When an O atom (bonded to 2 In and 1 Ga at 1.85 to 2.15 Å) in low-density amorphous InGaZnO4 (5.24 g/cm³) (sample 5, generated by quenching, no defect introduced) is calculated with LAK on r2SCAN geometries (remark: such values missed their lab check; a learned potential made the glass), the quadrupole coupling C_Q of ¹⁷O is 3.13 MHz.
When an O atom (bonded to 2 Ga and 1 Zn at 1.85 to 1.88 Å) in amorphous indium gallium zinc oxide with an atomic ratio of In:Ga:Zn = 1:3:2 (sample 2, generated by quenching, no defect introduced) is calculated with HSE06 on r2SCAN geometries (remark: such values missed their lab check; a learned potential made the glass), the quadrupole coupling C_Q of ¹⁷O is 5.47 MHz.
We ran LAK on r2SCAN geometries on an O atom (bonded to 1 In and 2 Ga; 2.35 Å from the defect) at an O vacancy holding one H (charge -1; as H on metal; the missing O was bonded to 1 In and 2 Ga; nearest metals Ga at 1.6 Å, Ga at 2.2 Å, In at 2.5 Å, Ga at 2.7 Å and Ga at 3.5 Å) in amorphous indium gallium zinc oxide with an atomic ratio of In:Ga:Zn = 2:3:1 (remark: such values missed their lab check; a learned potential made the glass; it may ionize in a larger cell; metals trap two of the electrons, and in HSE06 such forms are almost never as stable as charge +1) and found that its quadrupole coupling C_Q of ¹⁷O is 5.21 MHz.
We ran LAK on r2SCAN geometries on an O atom (bonded to 4 In at 2.12 to 2.32 Å) in amorphous form of In2O3 (sample 2, generated by quenching, no defect introduced) (remark: such values missed their lab check; a learned potential made the glass) and found that its quadrupole coupling C_Q of ¹⁷O is -1.37 MHz.
When an O atom (bonded to 2 In and 2 Ga; 2.84 Å from the defect) at interstitial H (charge -1; as H on metal; nearest metals Zn at 1.6 Å, In at 2.2 Å, Ga at 2.2 Å, Ga at 3.3 Å and Zn at 3.6 Å) in amorphous indium gallium zinc oxide with an atomic ratio of In:Ga:Zn = 1:2:1 is calculated with r²SCAN (remark: such values missed their lab check; a learned potential made the glass; usually not the lowest form at this charge; includes a lasting rearrangement of the glass), the quadrupole coupling C_Q of ¹⁷O is 4.21 MHz and the field-gradient asymmetry η is 0.32.
We ran LAK on r2SCAN geometries on an O atom (bonded to 2 In, 1 Ga and 1 Zn; 3.21 Å from the defect) at an O vacancy holding one H (charge -1; as H on metal; the missing O was bonded to 1 In and 2 Ga; nearest metals Ga at 1.8 Å, In at 2.1 Å, Ga at 2.7 Å, In at 3.2 Å and Zn at 3.3 Å) in amorphous indium gallium zinc oxide with an atomic ratio of In:Ga:Zn = 2:1:1 (remark: such values missed their lab check; a learned potential made the glass; it may ionize in a larger cell; metals trap two of the electrons, and in HSE06 such forms are almost never as stable as charge +1; includes a lasting rearrangement of the glass) and found that its quadrupole coupling C_Q of ¹⁷O is -2.35 MHz.
We ran HSE06 on r2SCAN geometries on an O atom (bonded to 1 In and 2 Ga at 1.83 to 2.16 Å) in amorphous In-Ga-Zn oxide (In:Ga:Zn = 3:1:1) (defect-free, quenched sample 1) (remark: such values missed their lab check; a learned potential made the glass) and found that its quadrupole coupling C_Q of ¹⁷O is 5.46 MHz.
When an O atom (bonded to 2 In and 2 Zn; to 1 In and 2 Zn without the defect; 2.87 Å from the defect) at an O vacancy (charge +2; the missing O was bonded to 1 In, 1 Ga and 2 Zn; nearest metals Zn at 2.3 Å, In at 2.7 Å, Zn at 2.7 Å, Ga at 2.9 Å and Ga at 3.3 Å) in amorphous In-Ga-Zn oxide (In:Ga:Zn = 3:1:2) is calculated with LAK on r2SCAN geometries (remark: such values missed their lab check; a learned potential made the glass), the quadrupole coupling C_Q of ¹⁷O is 4.19 MHz.
When an O atom (bonded to 2 Ga and 1 Zn at 1.84 to 1.95 Å) in amorphous indium gallium zinc oxide with an atomic ratio of In:Ga:Zn = 2:2:1 (sample 7, generated by quenching, no defect introduced) is calculated with r²SCAN (remark: such values missed their lab check; a learned potential made the glass), the quadrupole coupling C_Q of ¹⁷O is 5.99 MHz and the field-gradient asymmetry η is 0.43.
We ran r²SCAN on an O atom (bonded to 2 In and 1 Ga at 1.82 to 2.14 Å) in a-InGaO (In:Ga = 1:5) (sample 1, generated by quenching, no defect introduced) (remark: such values missed their lab check; a learned potential made the glass) and found that its quadrupole coupling C_Q of ¹⁷O is 3.19 MHz and its field-gradient asymmetry η is 0.73.
We ran HSE06 on r2SCAN geometries on an O atom (bonded to 4 In; 3.97 Å from the defect) at interstitial H (charge -1; as a hydroxyl; nearest metals In at 2.6 Å, In at 2.6 Å, In at 2.8 Å, In at 2.9 Å and In at 3.0 Å) in amorphous In-Ga-Zn oxide (In:Ga:Zn = 10:1:1) (remark: such values missed their lab check; a learned potential made the glass; it may ionize in a larger cell; metals trap two of the electrons, and in HSE06 such forms are almost never as stable as charge +1; includes a lasting rearrangement of the glass) and found that its quadrupole coupling C_Q of ¹⁷O is 2.20 MHz.
When an O atom (bonded to 1 In, 1 Ga and 1 Zn at 1.82 to 2.09 Å) in amorphous indium gallium zinc oxide with an atomic ratio of In:Ga:Zn = 1:1:2 (sample 6, generated by quenching, no defect introduced) is calculated with r2SCAN with semicore states (remark: such values missed their lab check; a learned potential made the glass), the quadrupole coupling C_Q of ¹⁷O is 4.66 MHz.